Simulation summary

Compound & Case & Theory & Remark & Local spin population from Voronoi analysis [electrons] \\
\hline
c-silicon & Pt–Al defect pair (Pt$_{\mathrm{Si}}$–Al$_{\mathrm{Si}}$), charge 0, spin 1/2, about C1 symmetry, nucleus: Pt with 3 Si at 2.34 to 2.35 Å and 1 Al at 2.44 Å, part of the defect, 2.35 Å from the atom with the most spin & PBEsol on HSE06 geometries & - & 0.152 \\
4H-silicon carbide & vacancy–P defect pair (V$_{\mathrm{C}}$–P$_{\mathrm{C}}$), 4H polytype, charge 0, spin 1/2, on the hexagonal site of C and the quasi-cubic site of C, about Cs symmetry, nucleus: Si with 4 C at 1.88 to 1.90 Å, 3.11 Å from the atom with the most spin, mean of 2 alike & PBEsol on HSE06 geometries & this charge is never the stable one & 0.014 \\
ferroelectric orthorhombic hafnium oxide & oxygen–hafnium divacancy (V$_{\mathrm{O}}$–V$_{\mathrm{Hf}}$), charge -3, spin 1/2, on the O site with 3 Hf at a mean 2.10 Å, about C1 symmetry, nucleus: Hf with 6 O at 2.01 to 2.24 Å, 3.5 Å from the atom with the most spin & DD-PBE0 on HSE06 geometries & the electron may be partly the host's own & 0.252 \\